Computed values

PBE predicts that CsAsF6 (P42/mmc) has a density of 1.73 g/cc, a formation energy ΔEcp relative to the most competing phases of 53 meV atom⁻¹ and a cohesive energy of 3.72 eV atom⁻¹.

HSE06 gives Bi2MgTe4 (R-3m) a computed smallest direct band-gap energy Eg,dir of 1.18 eV.